RuAl(110)/rock salt-type SrO(110) stack by r2SCAN+rVV10 (remark: this method failed a lab check: a work of adhesion's change between two substrates) → work of separation 1.51 J/m², work of adhesion (limited to the metal's work of cohesion) 1.51 J/m², Young's contact angle 116 deg